r2SCAN gives Li₄TiSnO₆ in C2, monoclinic a mean Bader charge (Li) of 0.90 e, a mean Bader charge (Ti) of 2.32 e, a mean Bader charge (Sn) of 2.52 e and a mean Bader charge (O) of -1.41 e.
r²SCAN+U+rVV10 predicts that CrPaCl₆ in C2/m, monoclinic has a formation energy of -1.84 eV/atom.
r2SCAN predicts that LaAu₂Zn₄ in P4₂/mnm, tetragonal has a quadrupole coupling size (Zn) of 10.2 MHz and a highest NQR line (Zn) of 3.04 MHz.
r2SCAN predicts that Sn3P4 in C2/m has an absorption of a small sphere in water (400 to 700 nm) of 11 μm²/μm³ and an absorption of a small sphere in water (700 to 1350 nm) of 5.3 μm²/μm³.
r2SCAN gives Ta2NiB2 in P4/mbm a reflectance (450 nm) of 47 %, a reflectance (550 nm) of 47 %, a reflectance (633 nm) of 48 % and a reflectance (650 nm) of 48 %.
r2SCAN predicts that La₃Cu₄Zn₂ in C2/m, monoclinic has a states at the Fermi level of 0.66 per eV per atom.
r2SCAN predicts that Pd₄Pt₃Cu₂ in C2/m, monoclinic has a nearest neighbours (Pd–Cu) of 2.60 Å, a nearest neighbours (Pt–Pt) of 2.68 Å and a nearest neighbours (Pd–Pt) of 2.71 Å.
HSE06 gives Sr₂GeAs₂ in P2₁/c, monoclinic a computed least direct gap of 1.29 eV and a computed band gap with spin-orbit coupling of 0.94 eV.
r2SCAN predicts that Sr₃PaO₆ in R-3, rhombohedral has a net spin moment (with spin-orbit coupling) of 0.85 μB per formula unit.
r²SCAN shifted to the HSE06 gap gives Ba2GaNbO6 in Fm-3m a refractive index at long wavelengths of 2.12, an electronic permittivity of 4.50, a refractive index at 589 nm of 2.17, a Abbe number of 31, an onset of direct absorption at 1 per μm of 4.93 eV and a computed onset above band gap of 0.11 eV.
r²SCAN+rVV10 gives Sr₆Sb₃O₂ in I4/mmm, tetragonal an interband ε2 (0.5 eV) of 19, an interband ε2 (0.75 eV) of 5.7, an interband ε2 (1 eV) of 1.7, an interband ε2 (1.25 eV) of 0.48, an interband ε2 (1.5 eV) of 0.33 and an interband ε2 (2 eV) of 0.47.
HSE06 gives PbBi6O4(PO4)4 in P-1 a computed least direct gap of 4.84 eV, a computed band gap with spin-orbit coupling of 4.15 eV and a computed least direct gap with spin-orbit coupling of 4.25 eV.
r2SCAN gives Pd₈Bi₂As in P4/mmm, tetragonal an absorption of a small sphere in water (400 to 700 nm) of 15 μm²/μm³ and an absorption of a small sphere in water (700 to 1350 nm) of 4.0 μm²/μm³.
r2SCAN gives Pr₂Rh₃Si in R-3m, rhombohedral a unscreened plasma energy of free electrons of 4.58 eV, a least unscreened plasma energy over polarisations of 4.00 eV, a lowest plasmon of 14.73 eV, a sunlight absorbed by an opaque piece of 41 %, a daylight through a 10 nm film of 21 % and a width of hyperbolic range of 0.00 eV.
r2SCAN predicts that Ba₂LaIr₃O₁₂ in R-3m, rhombohedral has a sizes of spin moments (with spin-orbit coupling, Ir) of 0.63 μB.
r2SCAN gives NbPd7 in I4/mmm a mean Bader basin volume (Nb) of 12.4 Å³ and a mean Bader basin volume (Pd) of 15.5 Å³.
r2SCAN predicts that Sc3RhZn2 in Cmmm has an interband ε2 (0.5 eV) of 62, an interband ε2 (0.75 eV) of 32, an interband ε2 (1 eV) of 23, an interband ε2 (1.25 eV) of 17, an interband ε2 (1.5 eV) of 17 and an interband ε2 (2 eV) of 13.
r²SCAN+rVV10 gives RuI₂Br in Ama2, orthorhombic a site moments (Ru) of 0.73 μB and a site moments (Br) of 0.03 μB.
r2SCAN gives Y₄Ru₃Pt in P4/mmm, tetragonal a mean Bader charge (Y) of 1.57 e, a mean Bader charge (Ru) of -1.49 e and a mean Bader charge (Pt) of -1.80 e.
r2SCAN predicts that Ca3Zn3Ga2 in Cmcm has a mean Bader charge (Ca) of 1.34 e, a mean Bader charge (Zn) of -0.75 e and a mean Bader charge (Ga) of -0.87 e.
r²SCAN+rVV10 shifted to the HSE06 gap predicts that alpha-ZrI₂ has a computed onset above band gap of 0.20 eV, an onset of direct absorption at 10 per μm of 0.98 eV, a direct absorption at 589 nm of 14 per μm and an efficiency of an ideal solar cell 0.5 μm thick by direct absorption of 19.0 %.
r²SCAN shifted to the HSE06 gap gives La₃AgSnS₇ in P6₃, hexagonal an onset of direct absorption at 1 per μm of 3.32 eV, a computed onset above band gap of 0.35 eV, an onset of direct absorption at 10 per μm of 3.56 eV, a direct absorption at 589 nm of 0.00 per μm and an efficiency of an ideal solar cell 0.5 μm thick by direct absorption of 2.1 %.
r²SCAN+rVV10 gives N2H7I in Pbcn a volume of 12.7 Å³/atom.
r2SCAN predicts that Ni₂Ru₃Ir₆ in P-1, triclinic has a states at the Fermi level per eV per atom of its element (Ni 3d) of 1.16, a states at the Fermi level per eV per atom of its element (Ru 4d) of 1.06 and a states at the Fermi level per eV per atom of its element (Ir 5d) of 0.88.